Task: estimate the DD-r²SCAN result for iridium in an interstitial position in diamond cubic silicon [Fd-3m] (N↑ − N↓ equivalent to 0 μB at q = +1 and 1 μB at q = 0) (remark: the spin is unsure).
Answer: mass-weighted lattice relaxation ΔQ between the +1 and 0 charge states 1.98 amu^½ Å and maximum displacement of any atom between the q = +1 and q = 0 geometries 0.11 Å

Task: estimate the optB88-vdW//rev-vdW-DF2 result for the reaction BNB* → BN* + B* on Ru(10-15) (remark: not checked against measurements).
Answer: ΔEr (each adsorbed species calculated separately) -0.24 eV